Q: What does MVS give for Al$_{2}$Ti$_{3}$Hf$_{3}$ (No. 47)?
A: The density of states within about 0.4 eV of the Fermi level is 0.979 states/eV per atom.

Task: estimate the MS1 result for Y5S6 (C2/m) (remark: doubtful: it includes the strain energy of another functional's geometry).
Answer: formation energy -2.22 eV per atom